Calculations on nitrogen interstitial close to the amorphous Al₂O₃/amorphous InGa₃Zn₂O₈ interface (0.7 Å into the amorphous InGa3Zn2O8 from interface 2, bonded to 1 In + 2 O at charge +3, bonded to 1 Ga + 1 O + 2 Zn at charge -1) with HSE06 (remark: one site in one model; this method missed its lab check) yield a Fermi contact coupling of 14N at the atom carrying the most spin, charge state 0 of 36.6 MHz.

With HSE06, we obtain for N replacing O near the interface of an amorphous Al₂O₃ layer on amorphous InGaZnO₄ (z = 5.2 Å into a-Al₂O₃ (z = 0 at interface 2), bonding neighbors: 3 Al) (remark: one site in one model; this method missed its lab check) a Fermi contact coupling of 14N at the atom carrying the most spin, charge state +2 of 29.2 MHz.

With HSE06, we obtain for interstitial O in the near-interface region of the Al₂O₃/Al₀.₂₅Ga₀.₇₅N(0001) system (0.5 Å into the Al0.25Ga0.75N from interface 1, the Ga face, (0001), of Al0.25Ga0.75N against Al2O3, bonded to 1 Al + 3 Ga at charge +2, bonded to 1 Al + 2 Ga at charge -2) (remark: one site in one model; its depth differs with its charge; this method missed its lab check) a Fermi contact coupling of 14N at the atom carrying the most spin, charge state -1 of 24.6 MHz.

Calculations on an O vacancy with 2 N in place of 2 O beside it near the interface of amorphous SiO2 on β-Ga2O3(-201) (1.0 Å on the β-Ga₂O₃ side of interface 1) with HSE06 (remark: one site in one model; involves a charge at which two N have bonded as N2 or its anion; the defect moves or rebonds away from this site; this method missed its lab check) yield a Fermi contact coupling of 14N at the atom carrying the most spin, charge state +3 of 25.2 MHz.

With HSE06, we obtain for an Al vacancy near the interface of SiO2 on the polar faces of Al0.25Ga0.75N (3.1 Å into the Al0.25Ga0.75N from interface 1, the metal face, (0001), of Al0.25Ga0.75N against SiO2, at a site bonded to 4 N) (remark: one site in one model; this method missed its lab check) a Fermi contact coupling of 14N at the atom carrying the most spin, charge state 0 of 10.4 MHz.

Calculations on a Ga vacancy near the interface of a SiO₂ layer on a GaN(11̄00) substrate (interface 1, 6.3 Å into GaN, 4×N coordination) with HSE06 (remark: one site in one model; this method missed its lab check) yield a Fermi contact coupling of 14N at the atom carrying the most spin, charge state 0 of 12.3 MHz.

Calculations on O vacancy with added N near the amorphous Al₂O₃/amorphous InGaZn₄O₇ interface (0.2 Å from interface 1 on the amorphous Al₂O₃ side) with HSE06 (remark: one site in one model; the defect moves or rebonds away from this site; this method missed its lab check) yield a Fermi contact coupling of 14N at the atom carrying the most spin, charge state +4 of 51.4 MHz.

Calculations on N on O's site near the interface of amorphous HfO2 on amorphous InGa3Zn2O8 (2.3 Å into the amorphous InGa3Zn2O8 from interface 1, at a site bonded to 2 Ga + 1 In) with HSE06 (remark: one site in one model; this method missed its lab check) yield a Fermi contact coupling of 14N at the atom carrying the most spin, charge state +2 of 40.4 MHz.

Calculations on N replacing O near the interface of an amorphous SiO₂ layer on amorphous InGaZnO₄ (interface 1, depth 0.8 Å into a-InGaZnO₄, CN(Ga) = 1, CN(In) = 1, CN(Si) = 1) with HSE06 (remark: one site in one model; this method missed its lab check) yield a Fermi contact coupling of 14N at the atom carrying the most spin, charge state +4 of 56.9 MHz.

Calculations on an interfacial N dangling bond backed by two Si and one Ga, with F added, in Si₃N₄ on the polar faces of Al₀.₂₅Ga₀.₇₅N (1.1 Å into amorphous Si₃N₄ from interface 1 (metal-polar Al₀.₂₅Ga₀.₇₅N(0001)/Si₃N₄)) with HSE06 (remark: one site in one model; this method missed its lab check) yield a Fermi contact coupling of 14N at the atom carrying the most spin, charge state +1 of 29.0 MHz.

Calculations on near-interface V_Ga, fully strained (pseudomorphic) Al₀.₅Ga₀.₅N on GaN(0001) (in Al₀.₅Ga₀.₅N, 1.6 Å from interface 1 (GaN (0001), Ga face, against Al₀.₅Ga₀.₅N), 4 N first neighbours) with HSE06 (remark: one site in one model; this method missed its lab check) yield a Fermi contact coupling of 14N at the atom carrying the most spin, charge state 0 of 10.3 MHz.

With HSE06, we obtain for an Al vacancy in the interfacial region of pseudomorphic Al₀.₂₅Ga₀.₇₅N on GaN(0001) (in Al₀.₂₅Ga₀.₇₅N, 4.2 Å from interface 1 (GaN (0001), Ga face, against Al₀.₂₅Ga₀.₇₅N), 4 N first neighbours) (remark: one site in one model; the defect moves or rebonds away from this site; this method missed its lab check) a Fermi contact coupling of 14N at the atom carrying the most spin, charge state +4 of 33.7 MHz.

Calculations on an N dangling bond backed by three Ga, with the N replaced by Se, near the Si₃N₄/polar GaN interfaces (in the GaN, 1.0 Å away from interface 2 with Si₃N₄, nitrogen face (0001̄)) with HSE06 (remark: one site in one model; this method missed its lab check) yield a Fermi contact coupling of 14N at the atom carrying the most spin, charge state +1 of 49.6 MHz.